Computed values

Formula	Space group	Case	Functional	Result
Ag3AsS3	R3c	electrons	HSE06 + spin-orbit coupling	S (300 K, doping 1e+18 cm⁻³) -507 μV/K; S (300 K, doping 1e+19 cm⁻³) -313 μV/K; S (300 K, doping 1e+20 cm⁻³) -147 μV/K; S (300 K, doping 1e+21 cm⁻³) -48 μV/K
NASICON-type CdZr₄(PO₄)₆	-	-	r2SCAN meta-GGA	strongest infrared line wavenumber 949 cm-1; infrared intensity IIR of the strongest IR-active phonon 9594 km/mol; summed IR intensity ΣI_IR 41610 km/mol; wavenumber of the highest-lying longitudinal polar phonon 1266 cm-1